DFT results

GGA-PBEsol gives LaReSi2 (space group Cmcm) a volumetric mass density of 8.34 g/cm³ and a Fermi-level density of states of 0.50 per eV per atom.
r2SCAN+D4 predicts that YCF2 (space group R-3m) has a volumetric mass density of 4.49 g/cm³ and a ΔE vs. competing phases of 232 meV atom⁻¹.